DFT results

Task: estimate the r2SCAN meta-GGA result for HfNi2Ir intermetallic (space group P4/mmm).
Answer: volume per atom 13.6 Å^3/atom

Q: What does r²SCAN+rVV10 give for zinc scandium indium selenide (ZnScInSe3) (space group P21/m)?
A: The energy separation between the two highest valence bands is 0.51 eV.

Task: estimate the r2SCAN meta-GGA result for strontium iridium germanide (Sr2Ir2Ge) (space group C2/c).
Answer: CIELAB lightness 73, colour parameter a* -2, b* 1 and metric chroma C*_ab 2

Q: What does r²SCAN + spin-orbit coupling give for KNbO7Se2 (space group Cmc21)?
A: The electronic band gap at the r2SCAN+SOC level is 3.43 eV.

Q: What does r2SCAN meta-GGA give for palladium iridium sulfide (PdIr5S8) (space group F-43m)?
A: The reflectance at 450 nm is 41 %, the reflectance at 550 nm is 38 %, the reflectance at 633 nm is 34 % and the reflectance at 650 nm is 33 %.

Task: estimate the HSE06 hybrid DFT result for lanthanum platinum tin silicide (La2Pt3SnSi4) (space group P-4m2).
Answer: theoretical energy gap 0.00 eV

Q: What does r²SCAN+U give for nickel vanadium oxide (Ni2V4O9) (space group Cc)?
A: The hole effective mass at 17 degrees from the direction perpendicular to the bc plane is 8.3 m_0, the b-axis hole mass m_h,b is 8.5 m_0 and the hole effective mass m_h* at 17° from [001] is 14 m_0.

Task: estimate the r2SCAN meta-GGA result for scandium tungsten boride (Sc3WB7) (space group Cmcm).
Answer: Sc 3d projected DOS at the Fermi level (states/eV per Sc atom) 0.19, W 5d projected DOS at the Fermi level (states/eV per W atom) 0.26 and B 2p projected DOS at the Fermi level (states/eV per B atom) 0.047

Task: estimate the r²SCAN+U result for barium vanadium fluoride (Ba2VF8) (space group C2/m).
Answer: density of states effective mass for electrons 10 m_0, effective conduction band density of states (300 K) 8.5e+20 cm^-3, separation between the lowest conduction band and the next one of the same spin 0.00 eV, opposite-spin CB edge relative to the overall CB minimum 0.74 eV, m_h 14 m_0 and m*_DOS,h 7.3 m_0

Task: estimate the r2SCAN meta-GGA result for calcium lead hafnium oxide (Ca2PbHfO6) (space group P21/c).
Answer: electron band mass 0.60 m_0

Q: What does r²SCAN+rVV10 shifted to the HSE06 gap give for C22H30MgO10 (space group P-1)?
A: The long-wavelength refractive index is 1.65, the high-frequency dielectric constant is 2.72, the refractive index at a wavelength of 589 nm is 1.68, the long-wavelength Δn is 0.196, the birefringence Δn at 589 nm is 0.222 and the Abbe coefficient is 29.

Q: What does r2SCAN meta-GGA give for Nb6VW2 (space group C2/m)?
A: The Bader volume averaged over Nb sites is 16.5 Å^3, the Bader volume averaged over V sites is 12.1 Å^3 and the Bader volume averaged over W sites is 20.8 Å^3.